At the PBE+D3(BJ) level, ordered GeS0.5Se1.5 [P3m1, no. 156] shows a Hill-averaged shear modulus G_H of 20.06 GPa, a polycrystalline Young's modulus (Hill) of 51.26 GPa, an elastic constant C11 of 116.2 GPa, an elastic constant C12 of 44.93 GPa, an elastic constant C13 of 17.01 GPa and an elastic constant C33 of 32.89 GPa.